* vacuum-separated ZrO2 (-111) slab containing 6 cation layers and constructed from the monoclinic structure (space group P21/c), bare, doped with 1 Si for Zr per 44 Å² cell, dopants in the middle layers: PBEsol on r²SCAN+rVV10 geometries (remark: not checked against measurements) reaction energy for Si doping from alpha-cristobalite, expelling monoclinic-phase ZrO2 1.995 eV per Si, magnitude of the doping-induced change in the vacuum-level step 0.40 eV
* amorphous Al2O3 with 7.2 OH per nm², reaction O-H* + Ru(EtCp)(NC4H4) → O-Ru(NC4H4)* + EtCpH (Ru(EtCp)(NC4H4) = (ethylcyclopentadienyl)(pyrrolyl)ruthenium), 1.11 nm² cell: HSE06-D3(BJ)//r²SCAN+rVV10 (remark: not checked against measurements; one patch of a glass that a learned potential made; the slab has a lower form) ΔE, separated reactants → adsorbed products 0.34 eV, reaction energy to the fully separated products, referenced to the separated reactants 1.90 eV, overall energy change from isolated reactants to isolated products (with annealing of the surface) 1.49 eV, product desorption energy 1.56 eV
* bare NiAl(110), O atom (in C3NiO3; bonded to C; O-C 1.14 Å) of reacted Ni(CO)4 (split into C3NiO3 (on Al and Ni) and CO (on Ni)), coverage 1.08 per nm²: RPBE ΔSCF on r²SCAN+rVV10 geometries (remark: not checked against measurements; other products may be lower; a charge-transfer final state, so the main line may lie higher) O 1s binding energy shift relative to O bonded to C in gas-phase Ni(CO)4 (work function of the adsorbate-free surface added) -2.67 eV
* a-InGaZnO (In:Ga:Zn = 10:1:1), In atom (bonded to 5 O at 2.03 to 2.24 Å), no defects, quench #2: r²SCAN with semicore states (remark: such values missed their lab check, which had only other elements; a learned potential made the glass) ¹¹⁵In NQCC (C_Q) -276 MHz